DFT results

1. bare Al(111), S atom (in F3S, which has no bond to the surface; bonded to 3 F) of reacted SF6 (split into F3S (with no bond to the surface) and 3 × F (on Al)), coverage 0.91 per nm²: r²SCAN ΔSCF on r²SCAN+rVV10 geometries (remark: not checked against measurements; other products may be lower) S 2p3/2 binding-energy shift excluding final-state relaxation, with the pre-adsorption surface work function added (reference: S bonded to 6 F in gas-phase SF₆) -4.84 eV